Th2NiC2 in I4/mmm
functional: phonons alone in r2SCAN, at 300 K
r2SCAN electron mean free path at 300 K: 15.9 nm

ScZrNb4Cu3 in P4/nmm
functional: phonons alone in r2SCAN, at 300 K
r2SCAN electron mean free path at 300 K: 2.2 nm

Ge3Te4 in R-3m, #166
functional: phonons alone in r2SCAN, at 300 K
r2SCAN electron mean free path at 300 K: 3.2 nm

ScTi2VB8 in Fmmm, #69
functional: phonons alone in r2SCAN, at 300 K
r2SCAN electron mean free path at 300 K: 24.1 nm

Ni3Be2Si2 in R3m, #160
functional: phonons alone in r2SCAN, at 300 K
r2SCAN electron mean free path at 300 K: 14.3 nm

Ti5HgB8 in R-3m, #166
functional: phonons alone in r2SCAN, at 300 K
r2SCAN electron mean free path at 300 K: 12.8 nm

Ti6ReN4 in I4/mmm, #139
functional: phonons alone in r2SCAN, at 300 K
r2SCAN electron mean free path at 300 K: 4.8 nm

Sc2HfTaRu4 in P4/mmm, #123
functional: phonons alone in r2SCAN, at 300 K
r2SCAN electron mean free path at 300 K: 39.1 nm